| Formula | Symmetry | Case | Method | E_surf [J/m²] |
|---|---|---|---|---|
| RuCuAl | F-43m | (110) surface, 4.0 Å film | PET-OMAD-S (machine-learned potential) | 1.48 |
| trigonal Ti2TaW3(11-20) surface | #156 | t_film = 4.5 Å | PBEsol | 2.78 |